Simulation summary

NiInSb in F-43m | r2SCAN | bulk modulus 94 GPa
Hf4VIr3 in No. 139 | r2SCAN | bulk modulus 190 GPa
Ba8Pt3Cu in No. 166 | r²SCAN+rVV10 | bulk modulus 14 GPa
NbCo4Ga3 in No. 166 | r2SCAN | bulk modulus 185 GPa